Within r2SCAN+U, Ac₂FeRhO₆ [P2₁/c] is found to have a m*_DOS (electrons) of 3.3 m_e, an electron effective density of states (Nc) at 300 K of 1.5e+20 cm⁻³, an energy separation to the next conduction band of the same spin of 0.00 eV, a m_h of 3.5 m_e, a hole DOS effective mass of 5.6 m_e and a valence-band effective DOS at 300 K of 3.3e+20 cm⁻³.
Within r²SCAN, AgZrF5 [Immm] is found to have a m*_DOS (electrons) of 0.69 m_e, an electron effective density of states (Nc) at 300 K of 1.4e+19 cm⁻³, an energy of the next conduction band above the lowest one of 0.22 eV, a m_h of 3.1 m_e, a hole DOS effective mass of 7.8 m_e and a valence-band effective DOS at 300 K of 5.5e+20 cm⁻³.
Li2BaHfCl8 [C2/m] was studied in r2SCAN+rVV10, where its m*_DOS (electrons) equals 3.1 m_e, its electron effective density of states (Nc) at 300 K equals 1.3e+20 cm⁻³, its energy of the next conduction band above the lowest one equals 0.17 eV, its m_h equals 1.3 m_e, its hole DOS effective mass equals 5.1 m_e and its valence-band effective DOS at 300 K equals 2.9e+20 cm⁻³.
Li3YBr4Cl2 [C2] was studied in r2SCAN+rVV10, where its m*_DOS (electrons) equals 3.2 m_e, its electron effective density of states (Nc) at 300 K equals 1.4e+20 cm⁻³, its energy of the next conduction band above the lowest one equals 0.05 eV, its m_h equals 1.3 m_e, its hole DOS effective mass equals 2.2 m_e and its valence-band effective DOS at 300 K equals 8.2e+19 cm⁻³.